Computed values

| formula | space group | case | functional | remark | result | expt. |
|---|---|---|---|---|---|---|
| rhombohedral CdMg4S4Te | R3m | - | MACE-MPA-0 (machine-learned potential) | without LO-TO splitting | highest phonon wavenumber at q = 0 (without LO–TO splitting) 364 1/cm | - |
| WAsBi | Pmn21 | on the lattice of WSbBi | PBE | doubtful: the cells may differ in a second way, such as a distortion that only some of them made, so their differences needn't come from the stated change | density of states N(E) averaged over approximately EF ± 0.2 eV 0.471 states/eV per atom | - |
| trigonal In2AlN3 | P3m1 | - | PBE | - | cell volume per atom 14.5 Å³ per atom | - |
| rock-salt gallium nitride | - | - | PBEsol | - | B0 232 GPa | bulk modulus 208 GPa (NaCl type, bulk material, high-pressure phase, high-pressure X-ray diffraction) |
| hexagonal ZrHfN2 | P-6m2 | - | PBEsol | - | density of states N(E) averaged over approximately EF ± 0.2 eV 0.258 states/eV per atom | - |
| SnGe | R-3m | - | PBEsol | - | DOS at the Fermi level 0.182 states/eV per atom | - |
| rhombohedral AgFeOS | R3m | - | PBE | - | heat of formation -0.36 eV per atom | - |
| orthorhombic Fe14CoNi | Cmmm | -1% biaxial strain in the (001) plane | EAM (force field) | - | cell volume per atom 11.5 Å³ per atom | - |
| KYSn2O6 | Amm2 | started as Amm2 | PBEsol | - | cell volume per atom 13.2 Å³ per atom | - |
| rhombohedral Zn2GaIn3O8 | R-3m | +2.4% biaxial strain in the (0001) plane | PBEsol | - | strain energy 10.90 meV atom⁻¹; avg. in-plane stress (+ = tension) 6.261 GPa | - |
| tetragonal V3PdHg8 | P4/mmm | - | PBE | doubtful: the average over energy may be far from the value at the Fermi level itself, and can even change the other way | density of states N(E) averaged over approximately EF ± 0.4 eV 0.742 states/eV per atom | - |
| orthorhombic Ba3ZrTi2O9 | Pmm2 | at 1.5 GPa | PET-OMAD-S (machine-learned potential) | - | cell volume per atom 13.3 Å³ per atom | - |
| body-centered tetragonal zinc oxide | - | - | PBE+D3(BJ) | - | density 5.354 g/cm³; mean nearest-neighbour (NN) spacing 1.953 Å; unit-cell parameter a 5.552 Å; unit-cell edge length c 3.275 Å; shortest distance between zinc and a neighbouring atom 1.953 Å | ZnO (zincite, P63mc): density 5.66 g/cm³ (293 K) |
| thortveitite-type In2Ge2O7 | C2/m | - | HSE06@PBE | - | computed VBM–CBM gap 3.76 eV | band gap 4.43 eV |
| cubic cesium hexafluorosilicate | Fm-3m | - | PBEsol | - | wavenumber of the lowest-lying optical phonon at the Brillouin zone centre (negative if imaginary) 63.17 1/cm; mean clamped-ion dielectric constant 2.059; long-wavelength refractive index n∞ averaged over polarisation directions 1.435; birefringence Δn (ne − no) 0.000 | refractive index 1.3847 (at 589 nm) |
| cubic Y2CaSe4 | Fd-3m | - | revPBE | doubtful: it includes the strain energy of another functional's geometry | heat of formation -1.88 eV per atom | - |